{"formula": "wurtzite ZnO", "sg": "P63mc", "case": "Ru on Zn's site, charge 0, spin 2, about Cs symmetry, nucleus: Zn with 4 O at 1.96 to 1.97 Å, 3.15 Å from the atom with the most spin, mean of 2 alike", "xc": "HSE06", "eQV_zz/h (⁶⁷Zn) [MHz]": -4.37, "η_EFG": 0.65, "spin-up minus spin-down electron count in the atom's Voronoi cell [electrons]": 0.011, "site-projected net spin of s character (PAW sphere) [electrons]": -0.001, "d contribution to the site's PAW-sphere spin magnetisation [electrons]": 0.005}
{"formula": "InGaZnO4", "sg": "#10", "case": "Li(Zn)–F(i), Ga and Zn ordered in rows, charge +1, spin 3/2, about C1 symmetry, nucleus: Zn with 4 O at 1.94 to 1.98 Å, 4.22 Å from the atom with the most spin", "xc": "DD-PBE0 on HSE06 geometries", "eQV_zz/h (⁶⁷Zn) [MHz]": -6.43, "spin-up minus spin-down electron count in the atom's Voronoi cell [electrons]": 0.003}
{"formula": "cubic In2O3", "case": "Ge(In)–Zn(In), charge +1, spin 1/2, on the In site with 6 O at a mean 2.18 Å and the In site with 6 O at a mean 2.19 Å, about C1 symmetry, nucleus: Zn with 5 O at 2.04 to 2.19 Å, part of the defect, 2.19 Å from the atom with the most spin", "xc": "r2SCAN on HSE06 geometries", "remark": "a lower, rearranged state exists", "eQV_zz/h (⁶⁷Zn) [MHz]": -11.6, "spin-up minus spin-down electron count in the atom's Voronoi cell [electrons]": 0.030}
{"formula": "wurtzite AlN", "case": "Zn(Al)–Zn(Al), charge -1, spin 1/2, about Cs symmetry, nucleus: Zn with 4 N at 1.97 to 2.10 Å, part of the defect, 2.1 Å from the atom with the most spin", "xc": "HSE06", "eQV_zz/h (⁶⁷Zn) [MHz]": 32.9, "η_EFG": 0.31, "spin-up minus spin-down electron count in the atom's Voronoi cell [electrons]": 0.043, "site-projected net spin of s character (PAW sphere) [electrons]": -0.008, "p-orbital spin population in the atom's PAW sphere [electrons]": 0.018, "d contribution to the site's PAW-sphere spin magnetisation [electrons]": 0.037}